DFT-PBEsol predicts that trigonal Ge3Sn (space group No. 164) (remark: metallic, and in good metals electrons carry most of the heat; the lattice part leaves out scattering by electrons, so may be too high) has a lowest optical phonon at the zone centre (negative if imaginary) of 35.76 cm⁻¹, a mean lattice thermal conductivity at 300 K of 18.00 W/(m K), a lattice thermal conductivity across the c axis at 300 K of 20.06 W/(m K), a lattice thermal conductivity along the c axis at 300 K of 13.87 W/(m K) and a mean lattice thermal conductivity at 300 K with a single isotope of each element of 19.47 W/(m K).
MACE-MPA-0 (machine-learned potential) predicts that monoclinic Mg3Nb2O8 (space group No. 12) (uniaxially strained by -4.5% along [001]) has a volume of 12 Å³/atom.
DFT-r2SCAN gives hexagonal CoGeTi (space group No. 194) (remark: doubtful: a missing or small moment may come from starting with too little spin, or none) a lowest optical phonon at the zone centre (negative if imaginary) of 54.22 cm⁻¹.
GAM predicts that Ba2CuSeO6 (space group Fm-3m) has a volume of 14 Å³/atom.